Calculated properties

low-density amorphous structure of InGaZnO4 at 5.24 grams per cubic centimetre, Ga atom (bonded to 4 O; 3.50 Å from the defect) at an O vacancy (charge +2; the missing O was bonded to 1 In and 2 Ga; nearest metals Ga at 1.9 Å, Ga at 2.2 Å, In at 2.7 Å, Ga at 3.2 Å and Zn at 3.5 Å)
functional: DFT (r2SCAN)
remark: not checked against measurements; a learned potential made the glass; without the cell's charged background, about 0.2 eV higher per unit of positive charge; with the core hole its sign may differ
initial-state Ga 1s core-level binding energy shift relative to the Ga average in the defect-free film: 0.54 eV
Ga 1s BE shift (initial state only, same atom, defective minus pristine): 0.62 eV

amorphous-phase Ga2O3, Ga atom (bonded to 6 O; 3.98 Å from the defect) at interstitial H (charge -1; as H on metal; nearest metals Ga at 1.6 Å, Ga at 2.8 Å, Ga at 2.9 Å, Ga at 3.0 Å and Ga at 3.2 Å)
functional: DFT (r2SCAN)
remark: not checked against measurements; a learned potential made the glass; usually not the lowest form at this charge; without the cell's charged background, about 0.2 eV higher per unit of positive charge; with the core hole its sign may differ
initial-state Ga 1s core-level binding energy shift relative to the Ga average in the defect-free film: 0.10 eV
Ga 1s BE shift (initial state only, same atom, defective minus pristine): -0.21 eV

amorphous Ga-Zn oxide (Ga:Zn = 1:2), Ga atom (bonded to 4 O; to 5 O without the defect; 3.78 Å from the defect) at an O vacancy holding two H (charge 0; as two H on metals; the missing O was bonded to 2 Ga and 1 Zn; nearest metals Ga at 1.8 Å, Zn at 2.0 Å, Zn at 2.5 Å, Zn at 2.6 Å and Zn at 3.5 Å)
functional: DFT (r2SCAN)
remark: not checked against measurements; a learned potential made the glass; includes a lasting rearrangement of the glass; with the core hole its sign may differ
initial-state Ga 1s core-level binding energy shift relative to the Ga average in the defect-free film: -0.22 eV
Ga 1s BE shift (initial state only, same atom, defective minus pristine): -0.36 eV

In-Ga-Zn oxide (amorphous, 1:3:2 metal atomic ratio), Ga atom (bonded to 5 O; to 6 O without the defect; 2.22 Å from the defect) at an O vacancy holding one H (charge -1; as H on metal; the missing O was bonded to 2 Ga and 1 Zn; nearest metals Zn at 1.2 Å, Ga at 1.8 Å, Ga at 2.2 Å, Zn at 3.1 Å and Zn at 3.6 Å)
functional: DFT (r2SCAN)
remark: not checked against measurements; a learned potential made the glass; metals trap two of the electrons, and in HSE06 such forms are almost never as stable as charge +1; includes a lasting rearrangement of the glass; without the cell's charged background, about 0.2 eV higher per unit of positive charge; with the core hole its sign may differ
initial-state Ga 1s core-level binding energy shift relative to the Ga average in the defect-free film: -0.02 eV
Ga 1s BE shift (initial state only, same atom, defective minus pristine): -0.06 eV